orthorhombic Ti<sub>3</sub>TaN<sub>2</sub> in Imm2, No. 44 by revTPSS (remark: doubtful: it includes the strain energy of another functional's geometry) -> energy of formation -1.2 eV/atom
rhombohedral LiYTe<sub>2</sub> in R-3m, No. 166 by r2SCAN meta-GGA -> mean electron mass 0.41 m_e
Al2SnSi3O11 in P1 by r2SCAN+D3(BJ) -> lowest optical phonon at the zone centre (negative if imaginary) 66.34 cm⁻¹
tetragonal CuAl<sub>3</sub>As<sub>2</sub>Te<sub>2</sub> in P-4m2, No. 115 by optB88-vdW -> mean electron mass 0.39 m_e
tetragonal Zr<sub>2</sub>Fe in I4/mcm, No. 140 by LAK -> density of states within about 0.4 eV of the Fermi level 0.904 states/eV per atom
hexagonal Cd<sub>3</sub>SeTe<sub>2</sub> in P6<sub>3</sub>mc, No. 186 by GGA-PBEsol -> energy of formation -0.4 eV/atom
monoclinic LiAg<sub>3</sub>Ge<sub>2</sub>O<sub>6</sub> in P2<sub>1</sub>, No. 4 by HSE06 hybrid DFT -> mean distance from Ag to its 2 nearest neighbours 2.277 Å, mean distance from Li to its 2 nearest neighbours 1.955 Å
Mg₄STeSe₂ in Amm2, No. 38 by r2SCAN meta-GGA -> energy of formation -1.4 eV/atom